Simulation summary

Within PBEsol, CdTe: CdTe with 1 In and 1 P added, and 1 Cd and 2 Te removed, in charge state −2, structure 004d8d is found to have an E − E_initial of -0.45 eV.